Computed values

Formula  Space group  Case  Functional  Remark  Result
tetragonal TaNi₄Al₅  P4/mmm, #123  -  SCAN+rVV10  -  density of states within about 0.2 eV of the Fermi level 0.369 states/eV per atom
monoclinic MnFeCo₂Ni₄  C2/m, #12  Ti_Mn, site fraction 1/4  DFT-PBEsol  -  density of states within about 0.4 eV of the Fermi level 1.076 states/eV per atom; spin polarisation near the Fermi level -16.32 %; net spin moment of the cell 38.18 μB; largest spin moment on one atom 2.873 μB
tetragonal Ti₄TaAl₅  P4/mmm, #123  (1 1 0) surface plane, d_slab = 4.0 Å  DFT-r2SCAN  -  density of states within about 0.2 eV of the Fermi level 1.597 states/eV per atom
LaRu2SiP  Fmm2  -  MACE-MPA-0 (machine-learned potential)  -  volume 17.4 Å³/atom
monoclinic Nb₈V₂Mo  C2/m, #12  (1 0 0) surface plane, d_slab = 22.6 Å  r²SCAN+SOC  doubtful: it includes the strain energy of another functional's geometry  surface energy 2.68 J/m2
Fe2Ni5  C2/c  (001) surface, 12.7 Å film  HSE12s  -  work function 3.89 eV
trigonal Zr₁₀Ga₆N  P-31m, #162  neutral N_Ga, 34 atoms/cell  HSE12s  -  density of states within about 0.4 eV of the Fermi level 0.603 states/eV per atom
tetragonal La₂CuZn₄Al₃  P-4m2, #115  neutral Cu_Al (5-fold site), 30 atoms/cell  DFT-r2SCAN  -  density of states within about 0.4 eV of the Fermi level 0.493 states/eV per atom
monoclinic CuAsF₅  C2/c, #15  -  rVV10  not the ground state  lowest optical phonon at the zone centre (negative if imaginary) 54.70 cm⁻¹
rhombohedral MgScPd₄Ga₂  R-3m, #166  -  DFT-PBEsol  -  density of states within about 0.2 eV of the Fermi level 0.412 states/eV per atom; shear modulus (Hill average) 35.55 GPa; Young's modulus (Hill average) 98.36 GPa; elastic constant C11 208.8 GPa; elastic constant C12 112.1 GPa; elastic constant C13 99.48 GPa
Al2S3  I41md  neutral Al vacancy, 40-atom cell, S-rich  DFT-r2SCAN  -  formation energy 1.99 eV
monoclinic TiTa₃NbC₅  Cm, #8  neutral V_Ta (site 3 of 3), 30 atoms/cell  MS0  -  density of states within about 0.4 eV of the Fermi level 0.250 states/eV per atom
Zr₆S₃Se₈Cl  -  2D sheet, pair in the middle configuration  DFT-r2SCAN  doubtful  work function 4.98 eV
orthorhombic HfTi₂PtAu₂Al₃  Amm2, #38  -  r²SCAN-L  -  density of states within about 0.4 eV of the Fermi level 0.525 states/eV per atom
hexagonal Hf₄SiN₃  P6₃/mmc, #194  neutral Si_N (site 1 of 2), 64 atoms/cell  DFT-HSE06  -  density of states within about 0.4 eV of the Fermi level 0.272 states/eV per atom
In5Ga2As7  P1  Te substituting for As (site 7 of 7), 1 in 14  DFT-HSE06  -  theoretical widest gap near the Fermi level 0.367 eV; theoretical gap between filled and empty levels 0.000 eV
tetragonal Ni₇Al  I4/mmm, #139  -  DFT-HSE06  -  theoretical band gap 0.00 eV
trigonal MoRhCo₂  P3m1, #156  (11-20) surface plane, d_slab = 6.6 Å  SOGGA  -  work function 4.26 eV
rhombohedral In₈GaSn₆  R-3, #148  Si_In (13-fold site), site fraction 1/16  DFT (LDA)  -  density of states within about 0.4 eV of the Fermi level 0.472 states/eV per atom
tetragonal Nb₄N₃  -  Zn_Nb (5-fold site), site fraction 1/20  r²SCAN+SOC  doubtful: it includes the strain energy of another functional's geometry  substitution energy 2.11 eV
orthorhombic Cd₃ZnSn₂O₈  Imm2, #44  neutral Cd_Sn, pure-element reservoirs, 28-atom supercell  DFT-HSE06  doubtful: it includes the strain energy of another functional's geometry  formation energy 5.89 eV
tetragonal Ta₈Ag  I4/mmm, #139  -  DFT-PBEsol  -  density of states within about 0.4 eV of the Fermi level 0.898 states/eV per atom
IrB  Pnma  (001) surface, 8.1 Å film  SCAN+rVV10  -  density of states within about 0.2 eV of the Fermi level 0.337 states/eV per atom
Ba2ScTaO6  P4/mmm  neutral Ta interstitial, 30-atom cell, from the pure elements  DFT-PBEsol  doubtful: two programs disagree under PBEsol  formation energy 6.24 eV